DFT results

r2SCAN run on VIrCo (P63/mmc), +1.5% biaxial strain in the (0001) plane, other dimensions held finished: average DOS within approximately ±0.2 eV of the Fermi level = 0.673 states/eV per atom, strain-induced change in total energy = 12.30 meV/atom, average in-plane stress (σxx + σyy)/2 (tensile > 0) = 10.27 GPa